First-principles data

According to revPBE, monoclinic ordered Hf0.5Zr0.5Si [No. 11] has a DOS within ~0.2 eV of EF of 0.252 states/eV per atom.

At the LDA level, a sheet of monoclinic HfSnS2Se2 [No. 12] (1L) shows a DOS within ~0.2 eV of EF of 0.173 states/eV per atom.

According to PBEsol, the (100) surface of ZrCuSiAs [P4/nmm] (3.6 Å film) has a DOS within ~0.2 eV of EF of 0.663 states/eV per atom.

According to r²SCAN, the (311) surface of Cu (copper) (7.5 Å thick film) has a DOS within ~0.2 eV of EF of 0.323 states/eV per atom.

According to PBE, tetragonal Ta2VC3 [No. 139] has a DOS within ~0.2 eV of EF of 0.393 states/eV per atom.

According to PBE, the (010) surface of FeCoAs2 [Pmn21] (10.4 Å film) (remark: doubtful) has a DOS within ~0.2 eV of EF of 0.953 states/eV per atom.

At the r²SCAN level, hexagonal NbSiC2(10-10) surface [No. 186] (11.0 Å thick film) shows a DOS within ~0.2 eV of EF of 0.263 states/eV per atom.

At the r2SCAN+rVV10 level, monoclinic CoNiSi2(001) surface [No. 4] (8.8 Å thick film) shows a DOS within ~0.2 eV of EF of 0.472 states/eV per atom.

At the vdW-DF2 level, rhombohedral Ti2CN [No. 166] shows a DOS within ~0.2 eV of EF of 0.352 states/eV per atom and a mean Fermi velocity ⟨vF⟩ of 5.656 10⁵ m/s.

At the PBE level, the (111) surface of Al (aluminum) (14.0 Å thick film) shows a DOS within ~0.2 eV of EF of 0.467 states/eV per atom.

According to LDA, monoclinic ordered Ta0.5Nb0.5W(001) surface [No. 15] (6.9 Å thick film) has a DOS within ~0.2 eV of EF of 1.009 states/eV per atom.

According to PBE, trigonal VNbCN [No. 156] has a DOS within ~0.2 eV of EF of 0.645 states/eV per atom and a mean Fermi velocity ⟨vF⟩ of 2.823 10⁵ m/s.